First-principles data

At the r²SCAN level, the (20-23) facet of ordered Hf0.5Zr0.5 in P-6m2, hexagonal shows a surface energy of 1.9 J/m².

According to r2SCAN+rVV10, α-NF3 has a formation energy of -0.6 eV per atom.

At the AMSET without the carriers' screening of phonons (r2SCAN's bands fitted to HSE06's, with spin-orbit coupling) level, MgZn3Sb4 in P21 (temperature: 600, bands: hse06, carriers: holes, doping: 19) shows a mobility of holes at 600 K by AMSET of 159 cm²/(V s), a mobility of holes at 600 K by AMSET along the second-best axis of 137 cm²/(V s), a share of polar phonons in the pure crystal's scattering of holes at 600 K of 96 %, a rate at which polar phonons scatter holes in the pure crystal at 600 K of 32.1 per ps, a mobility with 10¹⁹ holes per cm³ at 600 K by AMSET of 136 cm²/(V s) and a conductivity with 10¹⁹ holes per cm³ at 600 K by AMSET of 217 S/cm.

At the r2SCAN+rVV10 level, Y2TeSe in R-3m shows a magnetic moment of 0.0 μB per atom.

According to r2SCAN+rVV10, InSbSe in Pm has a magnetic moment of 0.0 μB per atom.

At the HSE06 level, Sb2Te3 in Pnma, orthorhombic (carriers: electrons) shows a least vertical distance from the electrons' band to the next, near its edge, in HSE06, up to 5 eV of 0.00 eV.

According to r²SCAN, the (01-1) surface of TlCu3In6SiTe13 in P1 (remark: may be polar) has a surface energy of 0.3 J/m².

At the r²SCAN level, C54 TiGe2 shows a calculated band gap of 0.0 eV. Measurements on it find a band gap of 0 eV (metallic, no gap).

At the r²SCAN level, Ga4OSe4 in P-3m1, trigonal shows a formation energy of -0.9 eV per atom.

At the r²SCAN level, the (100) surface of PtTiO4 in I41md shows an ionization energy of 7.0 eV.

According to ensemble Monte Carlo (on r2SCAN's valleys corrected by HSE06), Li2MgSe2 in R3m (bands: hse06, direction: fastest, kelvin: 300, field: 100, length: 50) has a maximum drift velocity of electrons of 1.44 10⁷ cm/s, a field at which electrons reach 90% of their maximum velocity of 110 kV/cm, a field at the electrons' peak velocity of 150 kV/cm, a fall of the electrons' velocity between the field of its maximum and twice that field of 33 %, a drift velocity of electrons at 100 kV/cm of 1.22 10⁷ cm/s and a mean energy of electrons at 100 kV/cm of 0.086 eV.

At the r²SCAN level, Mg4Ag3AuSb4 in I-4c2 shows a density of 6.83 g/cm³, an energy above competing phases of 41 meV/atom and a cohesive energy of 2.72 eV/atom.

At the r2SCAN+rVV10 level, Tl2GeCl6 in Fm-3m, cubic shows a volume of 25 Å³ per atom.

According to phonons at Γ and the response to a field (r2SCAN+rVV10), Lu3Au3Sb4 in I-43d, cubic (temperature: 600, bands: hse06, carriers: holes, doping: 19) has a static permittivity, as AMSET was given it of 32.0 and a polar phonon's effective energy of 12 meV.

According to Boltzmann equation in PET-MAD, on a structure that the potential relaxed and DFT didn't, ScVO4 in I41/amd, tetragonal (temperature: 300) has a share of the lattice thermal conductivity that is tunnelling between modes at 300 K by the Boltzmann equation in a learned potential of 17.09 %, a share of the heat-carrying phonons' scattering that is by four-phonon collisions at 300 K by the Boltzmann equation in a learned potential of 11.3 %, a free path beyond which half of the heat is carried at 300 K by the Boltzmann equation in a learned potential of 3.7 nm, a lattice thermal conductivity along a at 300 K by the Boltzmann equation in a learned potential of 4.01 W/(m K), a lattice thermal conductivity along b at 300 K by the Boltzmann equation in a learned potential of 4.01 W/(m K) and a lattice thermal conductivity along c at 300 K by the Boltzmann equation in a learned potential of 4.54 W/(m K).

According to HSEsol, Zr4TaN7 in C2, monoclinic has a volume of 12 Å³ per atom.

At the r²SCAN level, Tc5Si3 in I4/mcm, tetragonal shows a resistivity at 300 K of a square wire 8 nm wide in r2SCAN of 103.4 μΩ cm.

According to HSE06 with independent particles, at long wavelengths, Na3LuAt6 in C2/m, monoclinic (wavelength: 193) has a long-wave refractive index by independent particles on HSE06's bands of 2.02 and a long-wave birefringence by independent particles on HSE06's bands of 0.020.

At the r2SCAN+U level, MgMnF6 in R-3 (remark: the magnetic order is undecided) shows a magnetic moment of 0.4 μB per atom.

At the DD-RSH-CAM with spin-orbit coupling level, Mg4Zr13O30 in P-1, triclinic shows a calculated excess of the least direct gap over the band gap by DD-RSH-CAM of 0.05 eV.

According to Boltzmann equation in r2SCAN+U, Zn2Ni3O8 in C2/m, monoclinic has a share of the lattice thermal conductivity that is tunnelling between modes at 300 K by the Boltzmann equation in r2SCAN+U of 1.75 %, a ratio of the best direction's lattice thermal conductivity to the worst's at 300 K by the Boltzmann equation in r2SCAN+U of 1.75, a lattice thermal conductivity in its worst direction at 300 K by the Boltzmann equation in r2SCAN+U of 12.72 W/(m K), a mean width of the phonons, as a share of their frequency, at 300 K by the Boltzmann equation in r2SCAN+U of 1.10 % and a mean lattice thermal conductivity at 300 K by the Boltzmann equation in r2SCAN+U of 17.47 W/(m K).

According to r2SCAN+rVV10, the (1 1 0) facet of Sc3PS3 in Pm-3m, cubic has a surface energy of 0.9 J/m².

At the r²SCAN level, Sr2Y4Bi3O4Te in P4/mmm, tetragonal shows a contrast of the reflectance between polarisations at 633 nm of 26 points and a redness a* less yellowness b* of 41.

According to r²SCAN, Be12BC5 in P4/nmm, tetragonal has a density of 2.39 g/cm³, an energy above competing phases of 28 meV/atom, a cohesive energy of 5.21 eV/atom and a states at Fermi level of 0.04 per eV per atom.